DFT results

crystal & space group & system & theory & result & measured \\
\hline
Cu2SnS3 & Imm2 & - & r²SCAN & min. optical phonon freq. at Γ (imag. as negative) 65.16 cm-1 & - \\
NbPtSi2 & P4/nmm & on the lattice of NbNiSi2 & GGA-PBEsol & min. optical phonon freq. at Γ (imag. as negative) 41.25 cm-1 & - \\
Ca$_2$PtP & Amm2 & - & GGA-PBEsol & min. optical phonon freq. at Γ (imag. as negative) 81.12 cm-1; electron-phonon coupling constant λ 0.493; electronic mean free path at T = 300 K 4.176 nm & - \\
HfTi$_2$S$_6$ & P$\bar{3}$1m & -1.5% biaxial strain parallel to (0001), zero out-of-plane strain & PET-MAD-S 1.6+D3(BJ) (machine-learned potential) & min. optical phonon freq. at Γ (imag. as negative) 80.03 cm-1 & - \\
HfO2 & Pca21 & +3.6% shear strain between [100] and [010] & GGA-PBEsol & min. optical phonon freq. at Γ (imag. as negative) 116.5 cm-1; orientationally averaged electronic relative permittivity ε$_r$,∞ 5.133; n$_∞$ (orientational average) 2.266 & unstrained HfO2 (phase not stated): electronic permittivity = 4 (from refractive index squared), refractive index = 1.95 (infrared) \\
Ti$_4$IrAg & P4/mmm & - & GGA-PBEsol & min. optical phonon freq. at Γ (imag. as negative) 86.97 cm-1; phonon resistivity ρ$_{ph}$ perpendicular to c at T = 300 K 20.30 μΩ cm; phonon-limited resistivity along the c axis at 300 K 32.61 μΩ cm; electron-phonon coupling constant λ 0.246; electronic mean free path at T = 300 K 7.922 nm & - \\
silicon phosphide & C2/m & +3% [010] uniaxial strain & rVV10 & min. optical phonon freq. at Γ (imag. as negative) 95.20 cm-1 & - \\
ordered In$_{0.25}$Al$_{0.75}$P & P3m1 & - & LDA & min. optical phonon freq. at Γ (imag. as negative) 57.83 cm-1 & - \\
TaMo2S5Se & P3m1 & - & rVV10 & min. optical phonon freq. at Γ (imag. as negative) 21.14 cm-1 & - \\
Al$_8$P$_3$As$_4$Sb & Pm & - & GGA-PBEsol & min. optical phonon freq. at Γ (imag. as negative) 49.03 cm-1 & - \\
ordered Cs$_{0.4}$Li$_{0.6}$At & C2/m & - & GGA-PBEsol & min. optical phonon freq. at Γ (imag. as negative) 22.93 cm-1 & - \\
NaLiZrSe3 & C2/m & -1.6% biaxial strain in the (001) plane & GGA-PBEsol & min. optical phonon freq. at Γ (imag. as negative) 57.25 cm-1 & - \\